Simulation summary

Crystal  Space group  Case  experimental value  Method  Net moment [μB per atom]
C1b NiMnSb  -  (001) in-plane biaxial strain of +0.75%  unstrained NiMnSb (C1_b half-Heusler, F-43m): saturation moment per atom 1.33 μB  DFT-PBEsol  1.3
FeRhCu$_{2}$  P4/mmm, #123  -  -  TPSS  1.0
RuCo$_{3}$  P$\bar{6}$m2, #187  -  -  OFR2  1.1
V2Pt2Se5Te3  P3m1  on the lattice of Ta2Pt2Se5Te3  -  DFT (LDA)  0.2
MnW$_{3}$Co$_{8}$  P$\bar{4}$m2, #115  -  -  HSE12  1.7
Fe2PbSi  P4/mmm  -  -  DFT-PBEsol  0.8
Rh$_{2}$CoBi  I4/mmm, #139  120-degree spiral spin configuration  -  DFT-PBEsol  0.0
UPtGe  P$\bar{6}$2m, #189  -  -  DFT-PBEsol  0.8
Rh$_{4}$PtNi  Pm, #6  -  -  hybrid DFT (HSE06)  1.2
Co$_{4}$Ni$_{4}$N  I4/mmm, #139  +1.2% uniaxial strain parallel to [001]  -  DFT-PBEsol  0.8
Sr$_{2}$LaFe$_{3}$O$_{9}$  P$\bar{3}$m1, #164  +1% biaxial strain in (0001), no Poisson relaxation  -  DFT (r2SCAN)  0.8
PdPtNi6  P-6m2  spins alternating (0001) planes  -  BLYP  0.0